Co5PtAl8 (P2/m); r2SCAN meta-GGA; computed band gap 0.00 eV
KSr₂InBr₆ (R3, No. 146), Br-site I (site 1 of 2), on 1 of 18 sublattice sites; MACE-MPA-0 (machine-learned potential); substitution energy 0.62 eV
MgCd₂Sn₂Se₅ (Cm, No. 8); r2SCAN meta-GGA; lattice constant a 7.078 Å; lattice constant b 4.087 Å; lattice constant c 16.93 Å
FeRh₂Pt (I4̄m2, No. 119), (100)-oriented surface, 7.6-Å-thick slab; vdW-DF2; net magnetic moment 0.98 μB/atom
MoRu₂Si (P4/mmm, No. 123); DFT (PBEsol); bulk modulus 297 GPa
Ti₃Pt₂Zn (Pmma, No. 51), Ti-site vanadium (next to 4 Pt, 4 Ti and 4 Zn), on 1 of 12 sublattice sites; r2SCAN meta-GGA (remark: doubtful: it includes the strain energy of another functional's geometry); substitution energy 0.57 eV
CsKNiCl₅ (Imm2, No. 44); r2SCAN+rVV10 (remark: doubtful: the cell and its end members may not have kept one structure); energy of mixing from K2NiCl5 and Cs2NiCl5 in the I4mm structure 12.54 meV/atom
InGaBP₃ (Cm, No. 8), neutral vacant In site, vs. pure elements, 36 atoms/cell; r2SCAN+D3(BJ)-ATM; formation energy 3.16 eV
TiTaW₁₄ (Cmmm, No. 65); v2-sregTM; density of states within about 0.4 eV of the Fermi level 0.409 states/eV per atom
BiIO₄ (Pca2₁, No. 29); MACE-MPA-0+D3(BJ) (machine-learned potential); formation energy -1.13 eV/atom
Nb₃Te (Pm3̄n, No. 223); mBEEF; volume 17.8 Å³/atom
BeHg4Te5, (010) film, about 9 Å thick (on the ordered crystal's own axes), with S for the outermost Te; DFT (PBEsol); electron affinity 4.82 eV